First-principles data

Calculations on the neutral point defect Va$_{Cl}$ in ScCu$_{2}$N$_{2}$Cl [P$\bar{6}$m2] (24 atoms per supercell, pure elements as reference) with DFT-LDA (remark: doubtful: it includes the strain energy of another functional's geometry) yield an E$_{f}$ of 1.53 eV.
Calculations on Cu$_{4}$Al$_{3}$ [R$\bar{3}$m] with GGA-PBEsol (remark: without LO-TO splitting) yield a highest optical phonon frequency at Γ of 307 cm⁻¹.
With bond-order (force field), we obtain for a (110) slab of ZnTe (d$_{slab}$ = 17.3 Å) a surface energy of 0.74 J m-2. Experiment gives it a surface energy of 0.56 J/m² ((110) face, fracture energy, fracture experiments).
Calculations on a 2D slab of AlSe [C2/m] (2 layers thick) with rev-vdW-DF2 yield a calculated electronic band gap of 1.51 eV.